compound; space group; functional; result
Ca2SeI2; R-3m; r²SCAN+rVV10; "calculated E_g^dir 3.93 eV; calculated band gap with SOC 2.91 eV"
Li2CdZrSe4; P2/m; HSE06; "calculated E_g^dir 1.17 eV; calculated band gap with SOC 1.09 eV"
C7H11O15S2Sc3; P-1; HSE06; "calculated E_g^dir 4.76 eV; calculated band gap with SOC 4.71 eV"
Tl3GeF7; Cm; HSE06; "calculated E_g^dir 4.76 eV; calculated band gap with SOC 4.10 eV; calculated direct gap E_g,dir with spin-orbit coupling included 4.62 eV"
Cs2CaIBr3; Immm; HSE06; "calculated E_g^dir 5.39 eV; calculated band gap with SOC 5.09 eV; calculated direct gap E_g,dir with spin-orbit coupling included 5.17 eV"
Cs2(SH)I; P21/m; HSE06; "calculated E_g^dir 4.54 eV; calculated band gap with SOC 4.48 eV; calculated direct gap E_g,dir with spin-orbit coupling included 4.48 eV"
Na2HfSi2O7; P-1; HSE06; "calculated E_g^dir 6.48 eV; calculated band gap with SOC 6.48 eV; calculated direct gap E_g,dir with spin-orbit coupling included 6.48 eV"
AgBiGeTe3; P2_1/m; HSE06; "calculated E_g^dir 0.57 eV; calculated band gap with SOC 0.00 eV"
Rb3PaSn2S6; C2/m; HSE06; "calculated E_g^dir 2.18 eV; calculated band gap with SOC 1.97 eV; calculated direct gap E_g,dir with spin-orbit coupling included 2.08 eV"
Ba2SrTeO6; R-3; GW (G0W0@r²SCAN); "calculated E_g^dir 6.17 eV; spectral weight of the quasiparticle peak at the VBM 0.77; spectral weight of the quasiparticle peak at the CBM 0.83; calculated band gap with SOC 6.05 eV; calculated direct gap E_g,dir with spin-orbit coupling included 6.18 eV"
CuZnAs; P63mc; HSE06; "calculated E_g^dir 0.22 eV; calculated band gap with SOC 0.08 eV; calculated direct gap E_g,dir with spin-orbit coupling included 0.16 eV"
Na2CrHf2S6; C2/m; HSE06; "calculated E_g^dir 1.41 eV; calculated band gap with SOC 1.41 eV"
IrHCl6; C2/m; HSE06; calculated E_g^dir 0.89 eV
CaGaAlS4; Cmcm; HSE06; "calculated E_g^dir 2.85 eV; calculated band gap with SOC 2.80 eV"
ordered Cs0.5Na0.5NpCl4; C2/m; r²SCAN+rVV10; "calculated E_g^dir 1.77 eV; calculated band gap with SOC 1.66 eV"
Li2Ba2ThSe5; C2/m; HSE06; "calculated E_g^dir 2.47 eV; calculated band gap with SOC 2.08 eV; calculated direct gap E_g,dir with spin-orbit coupling included 2.43 eV"